Simulation summary

| crystal | space group | system | method | remark | result |
|---|---|---|---|---|---|
| NbSiAs | P4/nmm | at the r2SCAN equilibrium geometry | r²SCAN + Boltzmann transport with a constant mean free path | not checked against measurements | orbital MR (B ⊥ I, Bλ = 100 T nm, three-axis average) 6.0 %; orbital MR (B ⊥ I, Bλ = 1000 T nm, three-axis average) 160 %; orbital Δρ∥/ρ0 averaged over three axes at Bℓ = 100 T·nm 2.5 %; orbital Δρ∥/ρ0 averaged over three axes at Bℓ = 1000 T·nm 28 % |
| monoclinic HfO2 | P21/c | interstitial Ti, charge +1, spin 1/2, about Ci symmetry, nucleus: O with 4 Hf at 2.14 to 2.24 Å, 4.81 Å from the atom with the most spin, mean of 2 alike | PBEsol on HSE06 geometries | - | ¹⁷O hyperfine coupling (Axx + Ayy + Azz)/3 -1.44 MHz; ¹⁷O dipolar hyperfine coupling T (A∥ = a_iso + 2T) -0.33 MHz; oxygen-17 quadrupole coupling constant (QCC) -0.74 MHz; integrated spin magnetization in the atom's Voronoi volume 0.002 electrons |
| anatase-phase TiO2 with 2 La substituted for Ti and 1 O atom removed in a cell of 12 formula units | - | most favorable arrangement found, P1 symmetry, no external stress, a ≤ b in the ideal anatase frame | LDA | the same calculation in r2SCAN+rVV10 missed its lab check; the anatase cell is partly reconstructed | soft-mode wavenumber along a 312 cm⁻¹; soft TO mode frequency for E ∥ b 295 cm⁻¹; polar soft-mode frequency ωSM along c 296 cm⁻¹; Δε_soft/ε_ion along a 0.06; ratio of the soft-mode dielectric strength to the ionic permittivity along b 0.07; soft-mode share of the c-axis lattice permittivity 0.12 |
| a 2-atom Ru cluster on Ru(0001) | - | lowest form found, unreacted with the surface | r²SCAN+rVV10 | this method missed its lab check | −E_form per atom of the adsorbed cluster, relative to isolated adatoms (positive = stable) 0.12 eV; energy cost of splitting off one atom as an isolated adatom 0.23 eV; energy per metal atom referenced to the bulk phase of the metal 1.29 eV; mean adsorption energy per atom relative to free atoms (positive = exothermic) 5.38 eV |
| gas-phase dissociative ionization e⁻ + GeMe3(vinyl) → GeMe3⁺ + C2H3 + 2 e⁻ | - | - | ωB97M-V//ωB97X-D3(BJ) | not checked against measurements | thermochemical threshold at 0 K 10.01 eV |
| P42/nmc tetragonal Hf0.5Zr0.5O2 containing 6.25% silicon on the metal sites | - | +3% biaxial strain relative to the polar phase's (111) plane, lowest-energy orientation for this phase, one Hf15Zr15Si2O64 SQS cell | r²SCAN+rVV10 | the tetragonal cell is distorted, and is tetragonal only on average | ECN of O 3.0; average bond length of O 2.073 Å |
| B in place of one Si atom in the top plane of the Si-terminated C49-TiSi2(021) surface | - | axes a < c < b | r²SCAN+rVV10 on rescaled rev-vdW-DF2 geometries | the same calculation in rev-vdW-DF2 missed its lab check on pure metals; the real surface would probably be partly covered by its own adatoms | substitution energy E_sub with BH3 gas minus 3/2 H2 as the B reservoir and solid Si as the Si reservoir 0.02 eV; segregation energy ΔE_seg referenced to a like site 5.4 Å beneath the surface (negative values favour this site) 0.58 eV |
| lone Sr atom on a substrate-free pristine 1H-MoSe2 single layer | - | - | HSE06+rVV10 on r²SCAN+rVV10 geometries | the same calculation in r2SCAN+rVV10 missed its lab check | depth of the deepest binding site below the free-atom energy (positive if bound) 1.31 eV; transition-state energy relative to the isolated atom, for passage through the sheet 3.50 eV |
| interstitial H at the Si-terminated CoSi2(111)/Ta-terminated WC-type TaN(0001) coincidence interface | - | areal solute density 1/0.86 nm⁻², commensurate 7:12 surface cells, θ = 10.9°, ε(TaN) = -2.2%, -2.2% | PBEsol | the same calculation in r2SCAN missed its lab check; an idealized interface, with no sites tried inside the TaN; the conductor would break within itself first | solute-induced change in the work of separation per solute atom in the Rice-Wang model, solute on the CoSi2 side after fracture (negative = embrittling) -0.13 eV |
| B1-phase Al0.83Sc0.17N with La occupying 8.33% of cation sites | - | cell and ions relaxed to zero stress, single Al36Sc8La4N48 SQS cell | r²SCAN+rVV10 | - | ECN of N 4.9; average bond length of N 2.061 Å |
| an O vacancy near the interface of SiO2 on Si0.5Ge0.5(001) strained to Si | - | 0.9 Å into the Si0.5Ge0.5 from interface 1, total charge +1, reaction: Si-H-Si → Si-Si + H on a nearby anion | HSE06 | one path at one site in one model; not checked against measurements | barrier for the forward reaction 1.79 eV; back-reaction barrier, Eb,rev 1.01 eV; total-energy change from initial to final state 0.78 eV |
| clean InP(001) with the (2×4) mixed-dimer reconstruction | - | neutral Te atom on P's site, 2.77 nm² surface cell | r²SCAN+rVV10 | this method missed its lab check | segregation energy from the seventh atomic layer to the top atomic layer (negative if favourable) -1.21 eV; segregation energy from the seventh atomic layer to the third atomic layer (negative if favourable) -0.62 eV; segregation energy from the seventh atomic layer to the fifth atomic layer (negative if favourable) -0.20 eV |
| gas-phase oxidative addition of NH3 to Ir(Me-amd)(CO)2 to give IrH(Me-amd)(NH2)(CO)2 | - | Me-amd: N,N'-dimethylacetamidinate | ωB97X-D3(BJ) | - | product N-H distance for the bond that was broken 2.57 Å; Mayer bond order of the broken N-H bond in the product 0.03; interatomic distance R(Ir-N) of the newly created bond in the product 2.06 Å; Mayer bond order of the new Ir-N bond in the product 0.79; interatomic distance R(Ir-H) of the newly created bond in the product 1.59 Å; Mayer bond order of the new Ir-H bond in the product 0.87 |
| interstitial H in loosely packed, low-density amorphous InGaZnO4 (5.53 g/cm³) | - | S7 (168-atom structural model) | HSE06 + transition-state theory with r²SCAN prefactors | a learned potential made the glass; the activation energy is too high, to judge by measurements | base-10 logarithm of the defect diffusivity in cm²/s at 100 °C, Fermi energy at the conduction band edge, with trapping at charge -1 -17.0; base-10 logarithm of the defect diffusivity in cm²/s at 200 °C, Fermi energy at the conduction band edge, with trapping at charge -1 -13.7; base-10 logarithm of the defect diffusivity in cm²/s at 300 °C, Fermi energy at the conduction band edge, with trapping at charge -1 -11.5; base-10 logarithm of the defect diffusivity in cm²/s at 400 °C, Fermi energy at the conduction band edge, with trapping at charge -1 -10.0 |
| isolated B⁰–V⁰ atom pair | - | lowest-lying state found, central collision (b = 0), energy in the centre-of-mass frame | scalar-relativistic MP2 | not checked against measurements | distance of closest approach r0 at E = 3000 eV 0.1852 Å |
| anion dissociation (RhI4⁻ → RhI3 + I⁻, gas phase) | - | - | ωB97M-V//ωB97X-D3(BJ) | not checked against measurements; a ground state's spin is unsure | D(0 K) 2.44 eV |
| amorphous oxide with a metal composition of In:Ga:Zn = 5:1:3 | - | 12 O atoms (those within 4 Å of the defect) at an O vacancy (charge +2; the missing O was bonded to 3 In; nearest metals In at 2.3 Å, In at 2.6 Å, In at 2.6 Å, Zn at 2.9 Å and In at 2.9 Å) | r2SCAN | not checked against measurements; a learned potential made the glass; without the cell's charged background, about 0.2 eV higher per unit of positive charge | mean initial-state chemical shift in O 1s binding energy with respect to the same sites in the defect-free host 0.25 eV |
| H-terminated Si0.5Ge0.5(100)-(2×1) (one H per dimer atom) | - | surface Si atom (bonded to H, Si and Ge, and to O of the adsorbate; level with the adsorbate-free surface's top heavy atom) beside reacted AlMe2(OiPr) (inserted into a surface Ge-Si bond), surface concentration Γ = 0.82 nm⁻² | r²SCAN+rVV10 | one random arrangement of the alloy; other products may be lower | d(Si–H) 1.49 Å; Si-Si bond distance 2.35 Å; d(Si–Ge) 2.38 Å; interatomic distance of the Si-O bond (substrate to adsorbate) 1.72 Å |
| SiH3SiH2 adsorbed on the Cu (111) facet | - | - | optB88-vdW//rev-vdW-DF2 | the same calculation in rev-vdW-DF2 missed its lab check | reaction energy of formation from gaseous SiH4 and gaseous H2 -0.59 eV |
| tetragonal (P42/nmc) ZrO2 with Ge on 6.25% of the cation sites | - | clamped to the polar phase's (111) plane at +1% biaxial strain, in its own lowest orientation, one quasi-random Zr30Ge2O64 cell | r2SCAN | the same calculation in r2SCAN+rVV10 missed its lab check | direction-averaged clamped-strain static permittivity 41.5; static permittivity normal to the film at fixed strain, with its fourfold axis at about 55° to the film's normal 34.3; lowest eigenvalue of the clamped static dielectric tensor 19.0; median principal value of the static relative permittivity tensor, constant strain 43.6; highest principal static k value at fixed strain 61.9 |
| a stack of Hf0.5Zr0.5O2/SiO2 on Si(001) | - | interface 3, the second interface of SiO2 with Hf0.5Zr0.5O2 | TASK | one small model of the interface; the same calculation in HSE06 missed its lab check | height of the valence band edge of amorphous SiO2 above that of amorphous Hf0.5Zr0.5O2 -0.58 eV; CBO, CBM of a-Hf0.5Zr0.5O2 minus CBM of a-SiO2 -2.92 eV |
| non-crystalline ZrO2 layer over a non-crystalline Al2O3 underlayer | - | O atom (bonded to 2 Al at 1.75 to 1.81 Å and 1 Zr at 2.11 Å; 2.2 Å from the defect's centre; 1.2 Å into the amorphous Al2O3 from the interface) at interstitial H (charge -1; 0.1 Å into the amorphous Al2O3 from the interface) in a stack | PBEsol ΔSCF on HSE06 geometries | atoms' shifts narrowly missed their lab check; one small model of the interface | defect-induced shift in the O 1s binding energy of the same atom -0.64 eV; O 1s chemical shift due to initial-state effects, relative to the same atom in the defect-free system -0.65 eV; final-state component of the O 1s CLS vs. the same atom in the defect-free cell 0.01 eV |
| pristine (111) facet of Ag | - | ordered monolayer of the phosphonic acid C12H27O3P (R-PO(OH)2 → RPO3H* + ½ H2, R = dodecyl), coverage 4.63 molecules nm⁻², 1 per surface cell | optB88-vdW on rev-vdW-DF2 geometries | not checked against measurements; noisy by about 0.05 eV | work function Φ of the uncoated substrate 4.79 eV |
| H-adsorbed Si(111) (θ = 5.2 H/nm², clean starting surface: 2×2 with adatoms and rest atoms) | - | reaction 1/2 H2(g) → H(surface), 1.53 nm² surface cell | r²SCAN+rVV10 | this method missed its lab check on metals; a rebuilt layer, which a real surface needn't reach | average reaction energy from zero to this coverage -0.95 eV; coverage-averaged reaction energy, 3.9 nm⁻² → this coverage -1.11 eV |